{"formula": "bare Ru(0001) slab", "case": "reaction CoCp(CO)2 → CoCp(CO)2* (between the inhibitors; CoCp(CO)2 = dicarbonyl(cyclopentadienyl)cobalt) at a full inhibitor layer of (dimethylamino)trimethylsilane (bound by SiMe3(NMe2) → SiC5H14N* + ½ H2; 1.9 per nm²), in-plane cell area 1.57 nm²", "xc": "r2SCAN+rVV10", "remark": "not checked against measurements; other bonds change too; the inhibitors move aside, over an unknown barrier", "reaction energy (from the separated reactants to the adsorbed products) [eV]": -2.71}
{"formula": "CH₂CH(CH₂)O + O → CH₂CH(CH)O + OH reaction with all species adsorbed on Mo(321)", "xc": "optB88-vdW//rev-vdW-DF2", "remark": "not checked against measurements", "reaction energy (each species adsorbed separately) [eV]": 0.60}
{"formula": "SiH₃* → SiH₂* + H* step on ruthenium/silicon-terminated CsCl-type RuSi(110)", "xc": "RPBE//rev-vdW-DF2", "remark": "not checked against measurements", "reaction energy (each species adsorbed separately) [eV]": 0.33}
{"formula": "bare Pt(111) slab", "case": "reaction [C2H4O]H* + MoO2Cl2 → [C2H4O]MoO2Cl* + HCl at a full inhibitor layer of ethanol (bound by EtOH → C2H5O* + ½ H2; 4.2 per nm²), less one molecule per cell,, in-plane cell area 1.67 nm²", "xc": "optB88-vdW//r2SCAN+rVV10", "remark": "not checked against measurements", "reaction energy (from the separated reactants to the adsorbed products) [eV]": -0.37, "reaction energy (from the separated reactants to the separated products) [eV]": -0.24}
{"formula": "otherwise bare Si(001)-(2×1)", "case": "reaction BH* → B* + H* (decomposition of an adsorbed fragment; the group's H moves to a surface Si atom that is two bonds from its site) bridging the two atoms of one dimer (Si and Si), in-plane supercell area 2.36 nm²", "xc": "rev-vdW-DF2//r2SCAN+rVV10", "remark": "not checked against measurements", "reaction energy [eV]": 0.66}
{"formula": "Al(CH₂CHCH₂)(CH₃)* → Al(CH₂CHCH₂)* + CH₃* on Al/Rh-terminated RhAl(110)", "xc": "r2SCAN+rVV10//rev-vdW-DF2", "remark": "this method puts whole depositions too far uphill", "reaction energy (each species adsorbed separately) [eV]": 0.44}
{"formula": "densified amorphous SiO₂ network", "case": "reaction Si-O + HF → Si-F + H-O of one molecule with one Si-O bond, at one Si–O–Si linkage of 123°, 1.64 Å breaking bond selected for a low-energy final state, target Si bonded to 4 O, leaving O to 2 Si", "xc": "r2SCAN on r2SCAN+rVV10 geometries", "remark": "the same calculation in r2SCAN+rVV10 missed its lab check on reaction energies; the glass is a bond-switching model", "reaction energy (from the free gas and the empty glass, negative if favourable) [eV]": -1.08}
{"formula": "the reaction Al(CH3)2(Cp)* → Al(CH3)(Cp)* + CH3* on Al/Ir-terminated IrAl(110)", "xc": "optB88-vdW//rev-vdW-DF2", "remark": "this method puts whole depositions too far uphill", "reaction energy (each species adsorbed separately) [eV]": -0.27}
{"formula": "loss of one Br atom from adsorbed SiBrN(CH₃)₂ to the surface, forming SiN(CH₃)₂* and Br*, on Si-terminated MoSi₂(112) in the tetragonal phase", "xc": "r2SCAN+rVV10//rev-vdW-DF2", "remark": "not checked against measurements", "reaction energy (each species adsorbed separately) [eV]": 0.02}
{"formula": "elementary step CH₃CNHCH₃* → CH₃CNHCH₂* + H* on the Ni-terminated (100) surface of δ-Ni₂Si (axes b < a < c)", "xc": "RPBE//rev-vdW-DF2", "remark": "not checked against measurements", "reaction energy (each species adsorbed separately) [eV]": 0.30}
{"formula": "a-HfO₂ with an OH site density of 6.7 sites/nm²", "case": "reaction OH* + pyrrole → NC4H4* + H2O, in-plane cell area 1.19 nm²", "xc": "r2SCAN+rVV10", "remark": "not checked against measurements; one patch of a glass that a learned potential made", "reaction energy (from the separated reactants to the adsorbed products) [eV]": -0.44, "reaction energy (from the separated reactants to the separated products) [eV]": 0.65, "reaction energy (from the separated reactants to the separated products, with the surface annealed) [eV]": 0.17, "desorption energy of the gaseous product [eV]": 1.08}
{"formula": "HCl + O → OH + Cl (all species adsorbed on Si-terminated IrSi(011), unit cell with b < a < c)", "xc": "rev-vdW-DF2", "remark": "not checked against measurements", "reaction energy (each species adsorbed separately) [eV]": -2.46}
{"formula": "non-crystalline ZrO₂", "case": "reaction Zr-O + NH3 → Zr-NH2 + H-O of one molecule with one Zr-O bond, minimum encountered when sampling such bonds", "xc": "r2SCAN+rVV10", "remark": "this method missed its lab check on reaction energies; a learned potential made the glass; the search is unsure in glasses with a metal; the attacked bond doesn't fully break", "reaction energy (from the free gas and the empty glass, negative if favourable) [eV]": -0.21}
{"formula": "surface reaction CHCCHCHC_ads → CCHCHC_ads + CH_ads over Ni(111)", "xc": "r2SCAN+rVV10//rev-vdW-DF2", "remark": "not checked against measurements", "reaction energy (each species adsorbed separately) [eV]": 0.41}
{"formula": "the reaction AlH2(N(CH3)3)* → AlH2* + N(CH3)3* on Rh(111)", "xc": "optB88-vdW//rev-vdW-DF2", "remark": "this method puts whole depositions too far uphill; a bond is so stretched that an adsorbate may be little more than its pieces", "reaction energy (each species adsorbed separately) [eV]": 0.32}
{"formula": "IrI₂(ads) → IrI(ads) + I(ads) on the Ir(111) surface", "xc": "RPBE//rev-vdW-DF2", "remark": "this method puts whole depositions too far uphill", "reaction energy (each species adsorbed separately) [eV]": -0.38}
{"formula": "SiH₄ + I → SiH₃ + HI reaction with all species adsorbed on Cu(111)", "xc": "RPBE//rev-vdW-DF2", "remark": "not checked against measurements", "reaction energy (each species adsorbed separately) [eV]": 0.96}
{"formula": "amorphous Si₃N₄, surface groups: 4.3 NH₂/nm² + 4.3 NH/nm²", "case": "reaction [C2H3O2]* + Hf(OtBu)4 → OtBu* + [C2H3O2]Hf(OtBu)3 (Hf(OtBu)4 = tetrakis(tert-butoxo)hafnium) at a full inhibitor layer of acetic acid (bound by AcOH + NH2* → C2H3O2* + NH3; 4.3 per nm²), less one molecule per cell,, in-plane cell area 1.16 nm²", "xc": "optB88-vdW//r2SCAN+rVV10", "remark": "not checked against measurements; its edge-sharing tetrahedra may be unusually reactive; one patch of a glass that a learned potential made; the slab has a lower form", "reaction energy (from the separated reactants to the adsorbed products) [eV]": -1.24, "reaction energy (from the separated reactants to the separated products) [eV]": -0.47}
{"formula": "WO((CH₃)₃CN)* → W((CH₃)₃CN)* + O* on W(110)", "xc": "rev-vdW-DF2", "remark": "this method puts whole depositions too far uphill; a bond is so stretched that an adsorbate may be little more than its pieces; a ligand is bound by another atom than usual", "reaction energy (each species adsorbed separately) [eV]": -0.34}
{"formula": "reaction Hacac* → acac* + H* on Al-terminated θ-CuAl2(001)", "case": "Hacac: acetylacetone (enol), acac: acetylacetonate", "xc": "r2SCAN+rVV10//rev-vdW-DF2", "remark": "not checked against measurements; the surface itself rearranges", "reaction energy (each species adsorbed separately) [eV]": -0.92}
{"formula": "C₂H₂(a) → CHC(a) + H(a) on the Si-terminated (111) face of CoSi₂", "xc": "r2SCAN+rVV10//rev-vdW-DF2", "remark": "not checked against measurements", "reaction energy (each species adsorbed separately) [eV]": 0.87}
{"formula": "AlH(CH₃)* → AlH* + CH₃* on Al/Ni-terminated NiAl(110)", "xc": "optB88-vdW//rev-vdW-DF2", "remark": "this method puts whole depositions too far uphill", "reaction energy (each species adsorbed separately) [eV]": 0.87}
{"formula": "elementary step Al(CH₃)₂* + ScCl₃* → Al(CH₃)₂Cl* + ScCl₂* on Al/Sc-terminated Al₃Sc(111)", "xc": "RPBE//rev-vdW-DF2", "remark": "this method puts whole depositions too far uphill", "reaction energy (each species adsorbed separately) [eV]": 0.75}
{"formula": "the reaction CH3C(CH)O* → CH3C(C)O* + H* on Al-terminated RuAl(100)", "xc": "r2SCAN+rVV10//rev-vdW-DF2", "remark": "not checked against measurements", "reaction energy (each species adsorbed separately) [eV]": 0.38}